Simulation summary

Calculations on CHOH adsorbed on Ru(0001) precovered with 1.3 (EtCp) per nm² (1.59 nm² cell) with rev-vdW-DF2 (remark: this method missed its lab check on clean surfaces; an adsorbed state may be short-lived; the clean surface's cell may differ in width) yield a change in adsorption energy relative to the clean surface (positive = weaker binding) of 0.13 eV.